Within HSE, HfZr2TiO8 (Cmmm, No. 65) (-3% biaxial strain in the (001) plane, other dimensions held) is found to have a calculated band gap of 4.35 eV.
Within GGA-PBEsol, InGa6AlN8 (Cm, No. 8) (+3% uniaxial strain along [100]) is found to have a calculated band gap of 1.27 eV.
Within HSE06@PBE, 3C-silicon carbide (+2% uniaxial strain along [001], other dimensions held) is found to have a calculated band gap of 2.17 eV. Measurements on unstrained SiC (3C, F-43m) find a band gap of 2.23 eV (298 K, indirect).
Ge2Si5C5 (Cm, No. 8) (at 4.5 GPa) was studied in r²SCAN, where its calculated band gap equals 0.00 eV.